Crystal, Symmetry, Case, Method, Remark, Result
InGaZnO4, "P2/m, #10", "(Sn_Ga–Li_Zn) defect complex, Ga and Zn ordered in rows, charge +1, spin 1/2, about C1 symmetry, nucleus: Zn with 4 O at 1.92 to 1.97 Å, 2.57 Å from the atom with the most spin", HSE, the isotropic part lacks core polarization, isotropic ⁶⁷Zn hyperfine coupling a -14.7 MHz; axial ⁶⁷Zn hyperfine coupling b (A∥ = a + 2b) 1.64 MHz
bare MgO(100) surface, -, "ordered monolayer of the carboxylic acid C9H18O2 (R-COOH → RCOO* + H*, R = octyl, H* on a surface anion), 3.25 molecules per nm², 2 per cell", r2SCAN+rVV10 on rev-vdW-DF2 geometries, this kind of calculation missed its lab check; such changes were mostly too negative, "change in work function on coating (the step in the vacuum level, with no band bending) 0.77 eV"